{"formula": "NiAs-type NiSe", "xc": "DFT-LDA", "electronic DOS in a window of about ±0.2 eV centered on the Fermi energy [states/eV per atom]": 0.629, "mean Fermi velocity ⟨v_F⟩ [10⁵ m/s]": 4.412}
{"formula": "NaLiTa2O6", "sg": "Pmm2", "xc": "GGA-PBE", "remark": "doubtful", "harmonic average of the effective mass of holes over crystal directions [m₀]": 1.742}
{"formula": "SnO2", "sg": "P42/nmc, tetragonal", "xc": "DFT-LDA", "mass density [g/cc]": 7.517, "cell parameter a [Å]": 3.537, "c [Å]": 5.322, "mean distance between the tin site and the 8 closest atoms [Å]": 2.230, "experiment": "SnO2 (tetragonal, P42/mnm): density = 6.9 g/cm³"}
{"formula": "TaNbO4", "sg": "Cmmm, orthorhombic", "case": "at p = 12 GPa", "xc": "GGA-PBE", "volume per atom [Å³ per atom]": 11}
{"formula": "PbSn2Se3", "sg": "P-3m1, trigonal", "case": "uniaxial strain ∥ [0001]: -4.5%, transverse dimensions constant", "xc": "GGA-PBEsol", "remark": "without LO-TO splitting", "highest Γ-point phonon frequency [cm^-1]": 165}
{"formula": "InBNP", "sg": "P3m1, trigonal", "xc": "MACE-MPA-0 (machine-learned potential)", "remark": "without LO-TO splitting", "highest Γ-point phonon frequency [cm^-1]": 549}
{"formula": "Hf6AlSiC4", "sg": "P-6m2, hexagonal", "xc": "PET-MAD-S 1.6 (machine-learned potential)", "lowest ω_opt(Γ) (< 0 if imaginary) [cm^-1]": 44.67}
{"formula": "β-PbO", "case": "initial space group Pca2_1", "xc": "DFT-LDA", "remark": "doubtful: it includes the strain energy of another functional's geometry", "total energy with respect to the Pbcm structure [meV atom⁻¹]": -0.020}